DFT results

* HfPd2Si2 (space group I4/mmm), (100) surface, 3.9 Å film: WC density of states within about 0.2 eV of the Fermi energy 0.443 states/eV per atom
* Sc₂Hf₃N₄ (space group P3̄m1), (101̄0) surface plane, t_film = 8.3 Å: DFT-HSE06 density of states within about 0.2 eV of the Fermi energy 0.284 states/eV per atom
* Rh2Co4Pt (space group R3m): DFT-PBEsol density of states within about 0.2 eV of the Fermi energy 1.264 states/eV per atom, spin polarisation near the Fermi level -26.41 %, largest atomic spin magnetic moment 1.820 μB
* Hf₂Ni₂Ga, (101)-oriented film, ~12 Å thick, indexed on the ordered crystal's axes, outermost Ni replaced by Fe: HSEsol density of states within about 0.2 eV of the Fermi energy 0.470 states/eV per atom, spin polarisation near the Fermi level 1.12 %, largest atomic spin magnetic moment 2.810 μB
* Mg₆AuZn (space group I4/mmm), (100) surface plane, t_film = 9.1 Å: DFT-PBEsol density of states within about 0.2 eV of the Fermi energy 0.345 states/eV per atom
* HfNi₂As₂ (space group P3̄m1), (112̄0) surface plane, t_film = 7.9 Å: DFT-PBEsol density of states within about 0.2 eV of the Fermi energy 0.624 states/eV per atom
* Ti₂W (space group I4/mmm), (110) surface plane, t_film = 6.8 Å: DFT-PBEsol density of states within about 0.2 eV of the Fermi energy 1.706 states/eV per atom
* MoPt₄ (space group I4/m), (100) surface plane, t_film = 15.5 Å: DFT-HSE06 density of states within about 0.2 eV of the Fermi energy 0.536 states/eV per atom
* Pd₄Au₅, (001)-oriented film, film thickness ~12 Å, {100}-oriented with respect to the parent cubic axes, Cu in place of the outermost Au: DFT-r2SCAN density of states within about 0.2 eV of the Fermi energy 0.581 states/eV per atom
* Zr₂ZnIn (space group Pmmm), (110) surface plane, t_film = 5.0 Å: DFT-HSE06 density of states within about 0.2 eV of the Fermi energy 0.753 states/eV per atom
* NiCu₄ (space group I4/mmm), (101) surface plane, t_film = 9.9 Å: HISS density of states within about 0.2 eV of the Fermi energy 0.289 states/eV per atom
* La₃NiCu₃ (space group C2/m), (001) surface plane, t_film = 14.5 Å: SOGGA density of states within about 0.2 eV of the Fermi energy 0.836 states/eV per atom
* Nb₃B₄ (space group Immm), (010) surface plane, t_film = 8.2 Å: DFT-PBEsol density of states within about 0.2 eV of the Fermi energy 0.531 states/eV per atom
* YbNiAl (space group P6̄2m), (101̄0) surface plane, t_film = 17.1 Å: BEEF-vdW (remark: doubtful) density of states within about 0.2 eV of the Fermi energy 0.553 states/eV per atom
* VIrGa (space group P-62m): DFT-PBEsol density of states within about 0.2 eV of the Fermi energy 0.523 states/eV per atom, GH 100.6 GPa, aggregate Young's modulus Y (VRH) 264.1 GPa, elastic stiffness constant C11 405.2 GPa, elastic stiffness constant C12 214.2 GPa, elastic stiffness constant C13 118.7 GPa
* Zr₂ZnAl (space group I4/mmm), (100) surface plane, t_film = 4.3 Å: r2SCAN+SOC density of states within about 0.2 eV of the Fermi energy 1.647 states/eV per atom